cerussite (PbCO3) in #62 by DFT (LDA) -> mean electron effective mass 0.63 electron masses
Ge3Si7 in R3m by rVV10 -> mean electron effective mass 0.28 electron masses
In2GaSe3 (indium gallium selenide), 2D sheet by WC -> mean electron effective mass 0.17 electron masses
TiGe3O8 in #12, -1% (010) biaxial strain by DFT-PBE -> mean electron effective mass 1.29 electron masses
Sc2AlN3 (scandium aluminum nitride) in #71, +1.5% (001) biaxial strain by DFT-PBEsol (remark: doubtful) -> mean electron effective mass 0.30 electron masses
MnNi2TiO6 (manganese nickel titanium oxide) in #146 by DFT-PBEsol -> mean electron effective mass 2.12 electron masses
GeBiSbTe4, sheet by DFT-PBE -> mean electron effective mass 0.11 electron masses
TiS2 (titanium sulfide) in #186, at the lattice parameters of SnS2 by r2SCAN+D3(BJ) -> mean electron effective mass 0.51 electron masses [measured: TiS2 (C6, P-3m1): electron mass 1.5 m_e (single crystal, 9e+20 carriers per cm³, 298 K, n-type, Ti-rich)]
CdZn2SeTe2 in Cm, +2.4% biaxial strain in the (010) plane by DFT-PBEsol -> mean electron effective mass 0.06 electron masses
Mn2Ta2O7 (manganese tantalum oxide) in #227 by DFT-PBE (remark: not the ground state) -> mean electron effective mass 0.41 electron masses
ScAlO3 (scandium aluminum oxide) in #146, -1.5% (0001) biaxial strain by DFT-PBEsol (remark: doubtful: the k-points may have missed a band edge, or a crossing of bands) -> mean electron effective mass 2.54 electron masses
Pb2Zn2SeTe3 in #160 by DFT-PBE -> mean electron effective mass 0.45 electron masses
Mg6CdZnS8 (magnesium cadmium zinc sulfide) in #65 by DFT (LDA) -> mean electron effective mass 0.31 electron masses
H2HgSnO4 in #26 by SCAN -> mean electron effective mass 0.24 electron masses
ZrTi2GeO8 in #3, ε_[010] = -1.5%, uniaxial by DFT-PBEsol -> mean electron effective mass 1.06 electron masses
Mg4HfSnO8 (magnesium hafnium tin oxide) in #10 by SCAN -> mean electron effective mass 0.42 electron masses
AgAlO2 in P63/mmc, +1.5% biaxial strain in the (0001) plane, other dimensions held by PBE+D3(BJ) -> mean electron effective mass 0.46 electron masses
sinoite (Si2N2O) by SCAN -> mean electron effective mass 0.45 electron masses
ScTaO4 (scandium tantalum oxide) in #119, ε_[100] = +3%, uniaxial by DFT (LDA) -> mean electron effective mass 0.48 electron masses
Cs2Pb2ClBr5 in #42, -2.4% (010) biaxial strain by DFT-PBEsol -> mean electron effective mass 0.23 electron masses
TiMoN2O2 in #12 by GLLB-SC (remark: doubtful) -> mean electron effective mass 1.27 electron masses
Ga3Al3As2Sb4 in Cm by DFT-r2SCAN -> mean electron effective mass 0.15 electron masses
CeOS in #216 by DFT-PBEsol (remark: doubtful) -> mean electron effective mass 3.65 electron masses
SnCl4 in P2/c by PBE+D3(BJ) -> mean electron effective mass 0.76 electron masses
W3MoSe4Te4 in Pmm2, -1% uniaxial strain along [001] by PBE+D3(BJ) -> mean electron effective mass 0.56 electron masses
In2Ga3AsN4 in #1, ε_[001] = +1.6%, uniaxial by DFT-PBE (remark: doubtful: the gap is so narrow that the bands may be inverted) -> mean electron effective mass 0.03 electron masses
LaYAl2O6 (lanthanum yttrium aluminum oxide) in #123, +0.75% [110]/[001] shear strain by DFT-PBEsol -> mean electron effective mass 0.50 electron masses
ordered GaSe0.75S0.25 in #187 by PBEsol+D3 -> mean electron effective mass 0.15 electron masses
CoSbS in #198, ε_[001] = -1%, uniaxial by DFT (LDA) -> mean electron effective mass 4.52 electron masses
Cs2BaSi4 (cesium barium silicide) in #46 by DFT-PBE -> mean electron effective mass 1.05 electron masses
MgGe2HfO5 in #156 by rVV10 -> mean electron effective mass 0.65 electron masses
Cd2HgZnS4 (cadmium mercury zinc sulfide) in #156 by r2SCAN+rVV10 -> mean electron effective mass 0.13 electron masses